wurtzite-stannite ZnCu$_{2}$GeS$_{4}$ (Pmn2$_{1}$) by r²SCAN -> mean atomic volume 18.5 Å3/atom